Simulation summary

Ga₇N₃Sb₃As (P1); HSE; energy of mixing from Ga7N3As4 and Ga7N3Sb4 in the R3 structure: 12.93 meV/atom